Calculated properties

formula  space group  case  method  remark  result
monoclinic Ba4AsSbBr2  P2/m  -  B1WC  -  calculated bandgap 1.58 eV
orthorhombic BaLi3  Pmmm  -  r²SCAN  -  N(E) within ~0.2 eV of EF 0.656 states/eV per atom; avg. Fermi velocity vF 4.248 10⁵ m/s; arithmetic mean of the Voigt and Reuss shear moduli 7.12 GPa; modulus of elasticity (Hill average) 17.33 GPa; free-carrier plasma energy averaged over all directions 3.640 eV; ρ × λ (directional average) 19.27 10⁻¹⁶ Ω m²
Ir3Si2Al  P4/mmm  -  PBEsol  without LO-TO splitting  top zone-centre optical mode 441 1/cm
monoclinic Ba4SiGeS4Se4  Pm  -1.5% uniaxial strain along [010]  r²SCAN  -  longest Ba–X distance (X = first-shell neighbor) 4.091 Å; average Poisson strain 0.376 %
In4P3As  P3m1  -  PBEsol  doubtful: the gap is so narrow that the bands may be inverted  directionally averaged hole effective mass (harmonic mean) 0.081 m_0
monoclinic Rb3NaI8  Cm  -  PBEsol  -  mean atomic volume 46.7 Å3/atom
cubic MgRuPtAl  F-43m  -  r²SCAN  -  formation energy from the elements -0.75 eV/atom
rhombohedral BaLaNO  R3m  +1.5% biaxial strain in the (10-10) plane  PBEsol+D4  -  mean atomic volume 19.4 Å3/atom